Relaxed structures from a DFT study of Mo substituting for Ru at the coincidence interface of RuAl(110) with Ta-terminated WC-type TaN(0001)

They can include metastable forms and reference structures, such as a clean host or a free molecule. Learned potentials proposed many of the starting structures, and made any amorphous part.

A periodic cell (Al72MoN60Ru71Ta80), relaxed in r2SCAN with the first 64 atoms held:
284
Lattice="5.9655 8.4365 0 -11.931 8.4365 0 0.6049 -0.4314 24.0188" pbc="T T T"
Ru -0.198 3.877 0.05
Ru 2.674 3.873 0.046
Ru -9.371 7.977 0.029
Ru 2.785 8.096 0.05
Ru 5.657 8.091 0.046
Ru -6.388 12.195 0.029
Ru -3.021 3.96 0.136
Ru -6.536 7.944 0.085
Ru -0.039 8.178 0.136
Ru -3.553 12.163 0.085
Al -7.869 5.762 0.229
Al -4.887 9.981 0.229
Al 1.196 1.733 0.281
Al -4.742 5.963 0.293
Al 4.179 5.951 0.281
Al -1.648 6.105 0.28
Al -1.759 10.181 0.293
Al 1.334 10.323 0.28
Al -1.744 1.773 0.514
Al 1.239 5.992 0.514
Al -7.832 10.123 0.498
Al -4.849 14.341 0.498
N -7.121 5.087 20.329
N -4.138 9.305 20.329
N 0.288 2.91 20.411
N 2.993 4.179 20.408
N -2.124 4.574 20.388
N 0.577 5.854 20.417
N -4.454 6.329 20.361
N -9.497 6.762 20.38
N 3.271 7.128 20.411
N -1.829 7.568 20.38
N -6.803 8.029 20.374
N 5.976 8.397 20.408
N 0.858 8.792 20.388
N -9.223 9.69 20.395
N 3.56 10.072 20.417
N -1.472 10.547 20.361
N -6.514 10.981 20.38
N 1.154 11.786 20.38
N -3.82 12.247 20.374
N -6.24 13.908 20.395
Ta -5.48 4.962 21.841
Ta -7.744 6.663 21.811
Ta -5.074 7.925 21.828
Ta -2.498 9.18 21.841
Ta -4.761 10.881 21.811
Ta -2.091 12.143 21.828
Ta -0.699 1.495 21.908
Ta 2.005 2.802 21.868
Ta -3.192 3.158 21.86
Ta -0.463 4.375 21.855
Ta 2.284 5.713 21.908
Ta -2.798 6.119 21.855
Ta 4.987 7.02 21.868
Ta -0.21 7.376 21.86
Ta -10.173 8.265 21.854
Ta 2.52 8.593 21.855
Ta -7.499 9.578 21.879
Ta 0.185 10.337 21.855
Ta -7.19 12.484 21.854
Ta -4.517 13.796 21.879
Ru -2.602 7.623 24.012
Ru 0.381 11.841 24.012
Al -4.739 3.882 2.286
Al 1.22 3.88 2.348
Ru -6.284 5.931 2.282
Ru -3.246 5.98 2.318
Al -10.756 8.021 2.34
Al -4.781 8.023 2.267
Al -1.75 8.1 2.289
Ru -6.26 10.117 2.333
Ru -3.294 10.146 2.279
Ru -0.258 10.194 2.32
Al -7.779 12.238 2.329
Al -4.809 12.246 2.333
Al -1.792 12.241 2.265
Ru -3.277 14.343 2.335
Ru -0.246 1.742 2.407
Al -1.747 3.865 2.354
Ru -0.292 5.989 2.381
Ru 2.738 5.96 2.413
Al -7.816 8.035 2.363
Al 1.261 8.077 2.393
Al 4.194 8.096 2.363
Ru -9.306 10.165 2.393
Ru 2.69 10.2 2.384
Ru -6.321 14.38 2.388
Ru -3.277 3.851 4.445
Ru -0.34 3.856 4.407
Al -4.768 5.946 4.433
Ru -6.256 8.038 4.413
Ru -3.271 8.053 4.403
Al -4.756 10.143 4.443
Al -1.782 10.158 4.432
Ru -6.232 12.264 4.377
Ru -3.261 12.257 4.406
Ru -0.288 12.271 4.41
Al -1.789 1.727 4.511
Al 1.193 1.737 4.538
Ru 2.694 3.845 4.467
Al -7.748 5.935 4.451
Al -1.788 5.971 4.504
Al 1.201 5.954 4.511
Al 4.18 5.954 4.538
Ru -9.253 8.064 4.451
Ru -0.282 8.069 4.455
Ru 2.687 8.051 4.5
Ru 5.674 8.062 4.464
Al -7.747 10.158 4.464
Al 1.201 10.174 4.506
Al -4.759 14.382 4.464
Al 1.017 3.835 6.385
Al -7.563 12.27 6.409
Al -4.763 3.823 6.55
Al -4.758 8.031 6.521
Al -1.79 8.048 6.543
Al -7.754 8.053 6.503
Ru -3.285 10.149 6.549
Al -4.76 12.266 6.486
Al -1.789 12.261 6.529
Ru -0.308 1.729 6.616
Al -1.791 3.849 6.599
Ru -6.263 5.924 6.554
Ru -3.28 5.932 6.589
Ru -0.284 5.972 6.629
Al -10.712 8.078 6.556
Al 1.197 8.066 6.616
Al 4.175 8.056 6.578
Ru -6.247 10.131 6.557
Ru -0.303 10.158 6.59
Ru 2.697 10.172 6.624
Ru -6.236 14.406 6.583
Ru -3.274 14.377 6.562
Ru -9.213 10.314 6.703
Ru 2.69 5.81 6.773
Mo 2.634 3.902 8.388
Al -4.824 5.905 8.649
Ru -6.297 8.014 8.625
Ru -9.185 8.051 8.637
Al -1.873 10.156 8.645
Ru -6.252 12.268 8.633
Ru -3.352 12.262 8.629
Al 1.204 1.654 8.701
Ru -3.276 3.832 8.742
Ru -0.153 3.871 8.728
Al -7.764 5.897 8.672
Al -1.786 5.921 8.746
Al 4.333 6.034 8.734
Ru -3.277 8.004 8.669
Ru 2.719 8.089 8.728
Ru 5.684 8.094 8.68
Al -7.655 10.122 8.732
Al -4.778 10.118 8.672
Al 1.198 10.146 8.747
Ru -0.295 12.223 8.672
Al -4.741 14.411 8.686
Al -1.757 1.778 8.764
Al 1.127 6.11 8.831
Ru -0.344 8.098 8.75
Al -4.832 8.006 10.518
Al -10.686 8.08 10.546
Al -1.866 12.238 10.514
Al -7.748 12.313 10.519
Al -1.745 3.858 10.736
Al -7.731 8.05 10.744
Al -4.768 12.276 10.742
Al -4.88 3.653 10.786
Al 1.339 4.005 10.81
Al -1.913 7.876 10.795
Al 1.207 8.106 10.753
Al 4.314 8.214 10.776
Ru -0.038 1.854 10.928
Ru -3.541 5.834 10.931
Ru 2.926 6.067 10.915
Ru -0.582 10.071 10.933
Ru -6.38 5.858 10.99
Ru -0.24 5.952 11.048
Ru -3.406 10.083 10.994
Ru -9.141 10.202 10.98
Ru -6.263 10.195 10.984
Ru 2.765 10.168 11.042
Ru -6.165 14.409 10.995
Ru -3.284 14.412 10.981
Ta -7.265 12.467 13.147
Ta -0.803 1.466 13.221
Ta 1.922 2.69 13.217
Ta -3.088 3.265 13.212
Ta -0.412 4.423 13.213
Ta -5.354 4.971 13.222
Ta 2.18 5.688 13.22
Ta -2.686 6.227 13.213
Ta -7.786 6.585 13.182
Ta 4.904 6.909 13.215
Ta -0.109 7.483 13.216
Ta -5.11 7.896 13.152
Ta -10.25 8.251 13.16
Ta 2.57 8.645 13.211
Ta -2.374 9.191 13.226
Ta -7.544 9.559 13.179
Ta 0.299 10.444 13.208
Ta -4.804 10.805 13.185
Ta -2.124 12.114 13.152
Ta -4.56 13.778 13.18
N -7.108 5.08 14.649
N -6.834 8.014 14.639
N -6.551 10.939 14.638
N -3.851 12.232 14.64
N -6.275 13.883 14.65
N -3.567 15.155 14.641
N 0.26 2.881 14.684
N -4.734 3.39 14.711
N 2.961 4.168 14.655
N -2.069 4.629 14.695
N 0.554 5.869 14.688
N -4.415 6.34 14.658
N 3.242 7.1 14.683
N -1.752 7.61 14.714
N 5.944 8.386 14.658
N 0.915 8.847 14.695
N -4.126 9.299 14.65
N -9.257 9.666 14.652
N 3.538 10.088 14.688
N -1.431 10.559 14.657
Ta -0.707 1.501 16.103
Ta 1.98 2.774 16.091
Ta -3.071 3.216 16.104
Ta -0.4 4.461 16.104
Ta -5.443 4.926 16.087
Ta 2.276 5.719 16.102
Ta -2.761 6.183 16.096
Ta -7.836 6.608 16.066
Ta 4.962 6.992 16.091
Ta -0.088 7.435 16.105
Ta -5.144 7.881 16.057
Ta -10.243 8.264 16.067
Ta 2.583 8.679 16.104
Ta -2.461 9.145 16.089
Ta -7.548 9.545 16.071
Ta 0.222 10.401 16.095
Ta -4.854 10.827 16.066
Ta -2.161 12.1 16.057
Ta -7.261 12.483 16.064
Ta -4.565 13.763 16.071
N 0.294 2.91 17.544
N 2.985 4.185 17.535
N -2.084 4.613 17.54
N -7.141 5.061 17.505
N 0.597 5.867 17.545
N -4.457 6.33 17.516
N 3.276 7.128 17.544
N -1.78 7.579 17.533
N -6.839 8.018 17.507
N 5.968 8.403 17.535
N 0.899 8.831 17.54
N -4.159 9.28 17.505
N -9.237 9.676 17.523
N 3.579 10.085 17.545
N -1.474 10.548 17.516
N -6.552 10.956 17.512
N 1.203 11.797 17.533
N -3.856 12.236 17.507
N -6.255 13.894 17.523
N -3.569 15.174 17.512
Ta -7.831 6.616 18.94
Ta -5.145 7.881 18.943
Ta -4.849 10.834 18.94
Ta -2.162 12.099 18.943
Ta -0.701 1.505 18.998
Ta 1.992 2.781 18.977
Ta -3.089 3.194 18.979
Ta -0.405 4.46 18.984
Ta -5.451 4.919 18.954
Ta 2.281 5.724 18.997
Ta -2.78 6.162 18.967
Ta 4.974 6.999 18.977
Ta -0.106 7.413 18.979
Ta -10.229 8.283 18.965
Ta 2.577 8.678 18.984
Ta -2.469 9.137 18.955
Ta -7.535 9.562 18.969
Ta 0.203 10.381 18.967
Ta -7.246 12.501 18.965
Ta -4.552 13.78 18.968

A periodic cell (Al72MoN60Ru71Ta80), relaxed in r2SCAN with the first 64 atoms held:
284
Lattice="5.9655 8.4365 0 -11.931 8.4365 0 0.6049 -0.4314 24.0188" pbc="T T T"
Ru -0.198 3.877 0.05
Ru 2.674 3.873 0.046
Ru -9.371 7.977 0.029
Ru 2.785 8.096 0.05
Ru 5.657 8.091 0.046
Ru -6.388 12.195 0.029
Ru -3.021 3.96 0.136
Ru -6.536 7.944 0.085
Ru -0.039 8.178 0.136
Ru -3.553 12.163 0.085
Al -7.869 5.762 0.229
Al -4.887 9.981 0.229
Al 1.196 1.733 0.281
Al -4.742 5.963 0.293
Al 4.179 5.951 0.281
Al -1.648 6.105 0.28
Al -1.759 10.181 0.293
Al 1.334 10.323 0.28
Al -1.744 1.773 0.514
Al 1.239 5.992 0.514
Al -7.832 10.123 0.498
Al -4.849 14.341 0.498
N -7.121 5.087 20.329
N -4.138 9.305 20.329
N 0.288 2.91 20.411
N 2.993 4.179 20.408
N -2.124 4.574 20.388
N 0.577 5.854 20.417
N -4.454 6.329 20.361
N -9.497 6.762 20.38
N 3.271 7.128 20.411
N -1.829 7.568 20.38
N -6.803 8.029 20.374
N 5.976 8.397 20.408
N 0.858 8.792 20.388
N -9.223 9.69 20.395
N 3.56 10.072 20.417
N -1.472 10.547 20.361
N -6.514 10.981 20.38
N 1.154 11.786 20.38
N -3.82 12.247 20.374
N -6.24 13.908 20.395
Ta -5.48 4.962 21.841
Ta -7.744 6.663 21.811
Ta -5.074 7.925 21.828
Ta -2.498 9.18 21.841
Ta -4.761 10.881 21.811
Ta -2.091 12.143 21.828
Ta -0.699 1.495 21.908
Ta 2.005 2.802 21.868
Ta -3.192 3.158 21.86
Ta -0.463 4.375 21.855
Ta 2.284 5.713 21.908
Ta -2.798 6.119 21.855
Ta 4.987 7.02 21.868
Ta -0.21 7.376 21.86
Ta -10.173 8.265 21.854
Ta 2.52 8.593 21.855
Ta -7.499 9.578 21.879
Ta 0.185 10.337 21.855
Ta -7.19 12.484 21.854
Ta -4.517 13.796 21.879
Ru -2.602 7.623 24.012
Ru 0.381 11.841 24.012
Al -1.827 12.235 2.227
Al -4.727 3.881 2.28
Al 1.24 3.88 2.322
Ru -6.286 5.93 2.278
Ru -3.242 5.975 2.326
Al -10.759 8.016 2.334
Al -4.781 8.018 2.269
Al -1.753 8.095 2.297
Ru -6.262 10.118 2.335
Ru -3.304 10.139 2.281
Ru -0.265 10.192 2.316
Al -7.771 12.238 2.33
Ru -3.284 14.339 2.333
Ru -0.239 1.738 2.405
Al -1.726 3.864 2.382
Ru -0.284 5.987 2.382
Ru 2.743 5.968 2.408
Al -7.81 8.03 2.363
Al 1.261 8.083 2.4
Al 4.196 8.101 2.359
Ru -9.303 10.159 2.388
Ru 2.695 10.206 2.387
Al -4.833 12.245 2.36
Ru -6.324 14.378 2.391
Ru -0.348 12.268 4.333
Ru -0.229 3.861 4.411
Al -7.761 5.943 4.447
Al -4.776 5.93 4.432
Ru -9.261 8.045 4.428
Ru -6.245 8.035 4.417
Ru -3.28 8.024 4.429
Al -1.799 10.139 4.438
Ru -6.277 12.262 4.434
Ru -3.275 12.253 4.406
Al 1.203 1.728 4.535
Al -1.765 1.755 4.51
Ru 2.705 3.842 4.454
Ru -3.265 3.851 4.46
Al -1.773 5.956 4.508
Al 1.223 5.983 4.51
Al 4.174 5.963 4.54
Ru -0.287 8.07 4.458
Ru 2.704 8.108 4.502
Ru 5.672 8.06 4.462
Al -7.747 10.145 4.462
Al -4.764 10.144 4.451
Al 1.191 10.182 4.496
Al -4.769 14.369 4.462
Al -4.966 3.83 6.349
Al -1.586 3.859 6.43
Al -4.76 8.024 6.541
Al -10.712 8.061 6.548
Al -7.758 8.051 6.484
Al -4.762 12.259 6.492
Al -1.795 12.251 6.523
Ru -0.29 1.729 6.615
Al 1.214 3.854 6.561
Ru -6.276 5.944 6.552
Ru -0.272 5.98 6.623
Ru 2.688 5.973 6.619
Al -1.8 8.025 6.555
Al 1.214 8.087 6.612
Al 4.181 8.081 6.585
Ru -3.284 10.134 6.557
Ru -0.303 10.14 6.597
Ru -9.218 10.177 6.579
Ru -6.255 10.152 6.565
Al -7.739 12.288 6.556
Ru -6.233 14.39 6.582
Ru -3.273 14.366 6.564
Ru -3.286 5.755 6.754
Ru 2.698 10.362 6.788
Mo -3.335 3.832 8.426
Ru -9.182 8.051 8.632
Ru -6.335 8.084 8.634
Al -1.855 10.129 8.649
Ru -6.199 12.271 8.632
Ru -3.308 12.256 8.628
Al 1.27 1.741 8.659
Ru -0.316 3.856 8.722
Ru 2.682 3.874 8.674
Al -7.765 5.907 8.674
Al -4.946 6.029 8.7
Al 4.245 5.961 8.661
Ru -3.281 7.99 8.678
Ru 2.722 8.094 8.731
Ru 5.704 8.057 8.672
Al -4.77 10.125 8.677
Al -7.74 10.216 8.687
Ru -0.206 12.228 8.684
Al -4.731 14.399 8.69
Al -1.661 1.686 8.82
Al -1.7 5.978 8.807
Al 1.227 5.986 8.761
Ru -0.321 8.041 8.751
Al 1.102 10.043 8.825
Al -4.837 8.018 10.528
Al -10.672 8.084 10.536
Al -1.837 12.231 10.511
Al -7.703 12.313 10.53
Al -1.77 3.838 10.749
Al -4.747 12.27 10.742
Al -4.887 3.63 10.841
Al 1.324 3.983 10.763
Al -1.903 7.868 10.803
Al 1.22 8.045 10.757
Al -7.744 8.06 10.755
Al 4.327 8.184 10.77
Ru -0.029 1.835 10.919
Ru -3.518 5.79 10.896
Ru 2.942 6.057 10.91
Ru -0.573 10.051 10.94
Ru -6.373 5.871 10.992
Ru -0.224 5.93 11.049
Ru -3.395 10.077 10.987
Ru 2.759 10.145 11.026
Ru -9.143 10.199 10.996
Ru -6.267 10.2 10.984
Ru -6.155 14.407 10.994
Ru -3.273 14.404 10.982
Ta -0.802 1.47 13.216
Ta 1.923 2.696 13.213
Ta -3.098 3.268 13.216
Ta -0.413 4.426 13.21
Ta -5.355 4.973 13.231
Ta 2.176 5.691 13.211
Ta -2.694 6.226 13.204
Ta -7.787 6.587 13.187
Ta 4.906 6.91 13.212
Ta -0.116 7.487 13.217
Ta -5.117 7.896 13.156
Ta -10.247 8.256 13.156
Ta 2.572 8.649 13.204
Ta -2.378 9.188 13.227
Ta -7.544 9.563 13.181
Ta 0.298 10.443 13.22
Ta -4.805 10.806 13.183
Ta -2.125 12.113 13.151
Ta -7.264 12.473 13.153
Ta -4.559 13.778 13.178
N -6.836 8.015 14.643
N -9.258 9.669 14.65
N -6.551 10.941 14.641
N -3.851 12.232 14.639
N -6.274 13.886 14.649
N -3.568 15.158 14.641
N 0.259 2.883 14.683
N -4.736 3.391 14.714
N 2.961 4.172 14.653
N -2.072 4.633 14.691
N -7.11 5.08 14.652
N 0.553 5.87 14.686
N -4.418 6.342 14.662
N 3.242 7.103 14.68
N -1.756 7.608 14.712
N 5.945 8.389 14.655
N 0.913 8.846 14.695
N -4.127 9.3 14.651
N 3.537 10.089 14.686
N -1.433 10.559 14.66
Ta -0.708 1.502 16.101
Ta 1.979 2.777 16.09
Ta -3.071 3.217 16.104
Ta -0.401 4.462 16.102
Ta -5.445 4.927 16.091
Ta 2.275 5.721 16.099
Ta -2.763 6.184 16.095
Ta -7.838 6.61 16.067
Ta 4.962 6.994 16.089
Ta -0.089 7.435 16.104
Ta -5.145 7.882 16.059
Ta -10.244 8.266 16.065
Ta 2.582 8.68 16.102
Ta -2.462 9.145 16.089
Ta -7.549 9.547 16.072
Ta 0.221 10.401 16.098
Ta -4.854 10.829 16.066
Ta -2.162 12.1 16.057
Ta -7.261 12.485 16.064
Ta -4.566 13.765 16.07
N 0.293 2.911 17.543
N 2.985 4.186 17.534
N -2.085 4.614 17.539
N -7.142 5.062 17.506
N 0.596 5.868 17.544
N -4.457 6.33 17.517
N 3.276 7.129 17.542
N -1.78 7.579 17.533
N -6.839 8.018 17.508
N 5.967 8.404 17.534
N 0.899 8.831 17.54
N -4.16 9.28 17.506
N -9.238 9.677 17.523
N 3.579 10.086 17.544
N -1.475 10.548 17.517
N -6.553 10.957 17.512
N 1.203 11.798 17.534
N -3.856 12.237 17.507
N -6.255 13.896 17.522
N -3.57 15.175 17.512
Ta -7.832 6.616 18.941
Ta -5.145 7.882 18.944
Ta -4.849 10.835 18.94
Ta -2.163 12.1 18.944
Ta -0.702 1.506 18.997
Ta 1.991 2.782 18.977
Ta -3.089 3.194 18.978
Ta -0.406 4.46 18.983
Ta -5.452 4.92 18.955
Ta 2.281 5.724 18.997
Ta -2.78 6.163 18.967
Ta 4.974 7 18.976
Ta -0.106 7.413 18.978
Ta -10.229 8.283 18.965
Ta 2.577 8.678 18.983
Ta -2.469 9.138 18.955
Ta -7.535 9.563 18.969
Ta 0.203 10.38 18.968
Ta -7.246 12.502 18.965
Ta -4.552 13.78 18.968

A periodic cell (Al72MoN60Ru71Ta80), relaxed in r2SCAN with the first 64 atoms held:
284
Lattice="5.9655 8.4365 0 -11.931 8.4365 0 0.6049 -0.4314 24.0188" pbc="T T T"
Ru -0.198 3.877 0.05
Ru 2.674 3.873 0.046
Ru -9.371 7.977 0.029
Ru 2.785 8.096 0.05
Ru 5.657 8.091 0.046
Ru -6.388 12.195 0.029
Ru -3.021 3.96 0.136
Ru -6.536 7.944 0.085
Ru -0.039 8.178 0.136
Ru -3.553 12.163 0.085
Al -7.869 5.762 0.229
Al -4.887 9.981 0.229
Al 1.196 1.733 0.281
Al -4.742 5.963 0.293
Al 4.179 5.951 0.281
Al -1.648 6.105 0.28
Al -1.759 10.181 0.293
Al 1.334 10.323 0.28
Al -1.744 1.773 0.514
Al 1.239 5.992 0.514
Al -7.832 10.123 0.498
Al -4.849 14.341 0.498
N -7.121 5.087 20.329
N -4.138 9.305 20.329
N 0.288 2.91 20.411
N 2.993 4.179 20.408
N -2.124 4.574 20.388
N 0.577 5.854 20.417
N -4.454 6.329 20.361
N -9.497 6.762 20.38
N 3.271 7.128 20.411
N -1.829 7.568 20.38
N -6.803 8.029 20.374
N 5.976 8.397 20.408
N 0.858 8.792 20.388
N -9.223 9.69 20.395
N 3.56 10.072 20.417
N -1.472 10.547 20.361
N -6.514 10.981 20.38
N 1.154 11.786 20.38
N -3.82 12.247 20.374
N -6.24 13.908 20.395
Ta -5.48 4.962 21.841
Ta -7.744 6.663 21.811
Ta -5.074 7.925 21.828
Ta -2.498 9.18 21.841
Ta -4.761 10.881 21.811
Ta -2.091 12.143 21.828
Ta -0.699 1.495 21.908
Ta 2.005 2.802 21.868
Ta -3.192 3.158 21.86
Ta -0.463 4.375 21.855
Ta 2.284 5.713 21.908
Ta -2.798 6.119 21.855
Ta 4.987 7.02 21.868
Ta -0.21 7.376 21.86
Ta -10.173 8.265 21.854
Ta 2.52 8.593 21.855
Ta -7.499 9.578 21.879
Ta 0.185 10.337 21.855
Ta -7.19 12.484 21.854
Ta -4.517 13.796 21.879
Ru -2.602 7.623 24.012
Ru 0.381 11.841 24.012
Al -4.74 8.026 2.223
Al -4.745 3.881 2.288
Ru -6.277 5.936 2.277
Ru -3.237 5.967 2.317
Al -10.75 8.018 2.323
Al -7.831 8.032 2.347
Al -1.757 8.102 2.286
Al 4.165 8.093 2.321
Ru -6.257 10.117 2.331
Ru -3.293 10.163 2.28
Ru -0.261 10.189 2.319
Al -7.77 12.233 2.343
Al -1.789 12.246 2.274
Ru -3.281 14.335 2.34
Ru -0.247 1.738 2.408
Al -1.714 3.861 2.388
Al 1.21 3.877 2.361
Ru 2.734 5.948 2.41
Ru -0.288 5.991 2.385
Al 1.262 8.078 2.388
Ru -9.309 10.165 2.393
Ru 2.69 10.21 2.382
Al -4.834 12.254 2.368
Ru -6.329 14.383 2.387
Ru -6.19 8.039 4.322
Ru -3.268 3.851 4.441
Al -7.741 5.938 4.444
Al -4.757 5.931 4.434
Ru -9.264 8.045 4.437
Ru -3.263 8.054 4.404
Ru 5.624 8.063 4.393
Al -1.787 10.171 4.435
Ru -6.272 12.264 4.443
Ru -3.265 12.286 4.432
Ru -0.292 12.273 4.415
Al 1.187 1.736 4.539
Al -1.787 1.755 4.508
Ru 2.687 3.817 4.482
Ru -0.285 3.861 4.482
Al 4.164 5.94 4.539
Al -1.781 5.96 4.503
Al 1.207 5.958 4.513
Ru -0.287 8.072 4.45
Ru 2.686 8.077 4.477
Al -7.747 10.155 4.458
Al -4.751 10.171 4.45
Al 1.198 10.183 4.503
Al -4.778 14.377 4.466
Al -7.555 8.053 6.276
Al -10.913 8.077 6.404
Al -4.758 3.823 6.543
Al -4.766 8.045 6.52
Al -4.755 12.284 6.504
Al -1.792 12.267 6.537
Ru -0.311 1.769 6.615
Al 1.203 3.845 6.579
Al -1.801 3.861 6.596
Ru -6.264 5.918 6.559
Ru -3.288 5.943 6.585
Ru -0.288 5.961 6.626
Ru 2.682 5.961 6.619
Al -1.789 8.046 6.55
Al 1.195 8.069 6.606
Al 4.175 8.068 6.564
Ru -6.252 10.168 6.568
Ru -3.282 10.152 6.554
Ru -0.302 10.155 6.59
Ru 2.696 10.176 6.623
Al -7.752 12.274 6.558
Ru -6.243 14.381 6.582
Ru -9.223 10.018 6.71
Ru -3.273 14.553 6.713
Mo -9.099 8.04 8.336
Al -4.836 5.91 8.644
Ru -6.452 8.043 8.639
Ru -6.205 12.287 8.644
Ru -3.326 12.264 8.632
Al 1.181 1.839 8.706
Ru -3.303 3.83 8.746
Ru -0.285 3.901 8.725
Ru 2.695 3.878 8.678
Al -7.672 5.773 8.728
Al -1.818 5.931 8.746
Al 4.244 5.978 8.663
Ru -3.314 8.007 8.669
Ru -0.324 8.047 8.744
Ru 2.737 8.087 8.728
Ru 5.728 8.097 8.669
Al -4.781 10.129 8.673
Al -1.862 10.124 8.65
Al 1.205 10.115 8.75
Al -7.66 10.307 8.741
Ru -0.274 12.18 8.677
Al -4.817 14.353 8.747
Al -1.76 1.776 8.764
Al 1.224 6.001 8.764
Al -4.873 8.013 10.502
Al -10.634 8.109 10.505
Al -1.851 12.198 10.526
Al -7.707 12.341 10.55
Al 1.219 8.073 10.741
Al -4.873 3.638 10.799
Al -1.776 3.864 10.751
Al 1.317 4.004 10.769
Al -1.921 7.87 10.785
Al -7.741 8.06 10.824
Al 4.333 8.209 10.764
Al -4.753 12.276 10.754
Ru -0.048 1.853 10.93
Ru -3.567 5.846 10.928
Ru 2.942 6.077 10.918
Ru -0.565 10.039 10.933
Ru -6.383 5.848 11.002
Ru -0.239 5.952 11.044
Ru -3.408 10.074 10.983
Ru -9.15 10.202 10.981
Ru -6.269 10.203 10.989
Ru 2.766 10.152 11.047
Ru -6.154 14.435 11.004
Ru -3.282 14.424 10.97
Ta -5.117 7.896 13.146
Ta -10.248 8.25 13.146
Ta -0.808 1.466 13.22
Ta 1.925 2.689 13.205
Ta -3.09 3.263 13.216
Ta -0.413 4.42 13.208
Ta -5.355 4.965 13.227
Ta 2.178 5.682 13.214
Ta -2.686 6.223 13.206
Ta -7.787 6.582 13.199
Ta 4.898 6.911 13.218
Ta -0.109 7.48 13.211
Ta 2.57 8.641 13.207
Ta -2.375 9.189 13.222
Ta -7.541 9.566 13.194
Ta 0.299 10.44 13.212
Ta -4.802 10.807 13.187
Ta -2.128 12.111 13.155
Ta -7.259 12.474 13.162
Ta -4.554 13.78 13.182
N -6.836 8.013 14.643
N -4.126 9.297 14.649
N -6.549 10.94 14.645
N -3.852 12.232 14.643
N -3.567 15.158 14.642
N 0.261 2.88 14.681
N -4.735 3.388 14.714
N 2.963 4.168 14.656
N -2.068 4.627 14.693
N -7.108 5.076 14.654
N 0.555 5.868 14.685
N -4.415 6.34 14.655
N 3.241 7.099 14.685
N -1.753 7.607 14.709
N 5.945 8.385 14.654
N 0.913 8.845 14.694
N -9.257 9.666 14.65
N 3.537 10.086 14.689
N -1.432 10.556 14.658
N -6.272 13.887 14.653
Ta -0.706 1.501 16.102
Ta 1.98 2.774 16.088
Ta -3.071 3.215 16.105
Ta -0.4 4.46 16.102
Ta -5.443 4.925 16.09
Ta 2.276 5.719 16.101
Ta -2.761 6.182 16.094
Ta -7.836 6.608 16.07
Ta 4.962 6.993 16.091
Ta -0.089 7.433 16.102
Ta -5.144 7.88 16.056
Ta -10.243 8.265 16.064
Ta 2.582 8.678 16.103
Ta -2.461 9.143 16.087
Ta -7.548 9.545 16.075
Ta 0.221 10.4 16.096
Ta -4.853 10.826 16.068
Ta -2.161 12.098 16.059
Ta -7.261 12.483 16.067
Ta -4.565 13.764 16.073
N 0.294 2.91 17.542
N 2.985 4.185 17.535
N -2.084 4.612 17.539
N -7.141 5.06 17.507
N 0.596 5.867 17.544
N -4.457 6.329 17.516
N 3.276 7.128 17.543
N -1.78 7.578 17.532
N -6.838 8.017 17.508
N 5.968 8.403 17.534
N 0.898 8.83 17.539
N -4.159 9.279 17.505
N -9.238 9.676 17.523
N 3.579 10.085 17.545
N -1.474 10.547 17.517
N -6.552 10.956 17.514
N 1.203 11.796 17.533
N -3.856 12.236 17.508
N -6.254 13.895 17.524
N -3.57 15.174 17.513
Ta -7.831 6.616 18.942
Ta -5.145 7.881 18.943
Ta -4.849 10.834 18.941
Ta -2.162 12.099 18.944
Ta -0.701 1.505 18.997
Ta 1.991 2.781 18.977
Ta -3.088 3.194 18.979
Ta -0.405 4.459 18.983
Ta -5.451 4.919 18.955
Ta 2.281 5.723 18.997
Ta -2.78 6.162 18.967
Ta 4.974 6.999 18.977
Ta -0.106 7.412 18.978
Ta -10.229 8.283 18.965
Ta 2.577 8.677 18.984
Ta -2.469 9.137 18.954
Ta -7.535 9.562 18.97
Ta 0.203 10.38 18.967
Ta -7.246 12.501 18.966
Ta -4.552 13.78 18.969
